Computed values

r²SCAN predicts that O5SbTa (No. 85) has a length of lattice vector a of 6.899 Å, a unit-cell parameter c of 3.935 Å, a ρ of 6.785 g cm⁻³ and a mean nearest-neighbour distance of 1.861 Å.

LDA gives Ga2S5Sb2Se (No. 5) a calculated minimum vertical band gap of 1.217 eV.

r²SCAN gives RhTeY (No. 216) an atomic volume of 22.9 Å3/atom.

LAK predicts that AgMg5 (No. 155) has an atomic volume of 21.0 Å3/atom.